Computed values

When the (10-10) surface of Ni2P [P-62m] (10.1 Å film) is calculated with DFT (LDA) (remark: doubtful: it includes the strain energy of another functional's geometry), the surface energy is 1.67 J/m2. When S substituting for N in rock-salt HfN [Fm-3m] (3.7% S) is calculated with DFT (PBE), the lattice constant a is 4.573 Å, the mean distance from the doped site to its 6 nearest neighbours is 2.449 Å and the change in volume per atom is 1.707 %. We ran DFT (PBE) on the (10-10) surface of RhCo [R-3m] (3.8 Å film) and found that its mean distance to the nearest neighbour is 2.467 Å, its distance between the film's outermost nuclei is 2.804 Å and its shortest distance between two atoms is 2.365 Å. When ZnIn2Te2Se2 [Fmm2, #42] is calculated with PBE+D3(BJ), the volume is 30.6 Å³/atom.